formula	case	functional	remark	initial-state O 1s binding energy relative to the average for oxygen in the defect-free film [eV]	ΔE_B(O 1s, initial state) with respect to the same site in the defect-free cell [eV]
amorphous InGaZnO₄	O atom (bonded to 2 In and 1 Ga; 3.28 Å from the defect) at an O vacancy (charge 0; the missing O was bonded to 2 In and 1 Zn; nearest metals In at 1.7 Å, In at 2.0 Å, Zn at 2.6 Å, Ga at 3.4 Å and Ga at 3.7 Å)	r2SCAN	not checked against measurements; a learned potential made the glass; with the core hole its sign may differ	0.07	0.00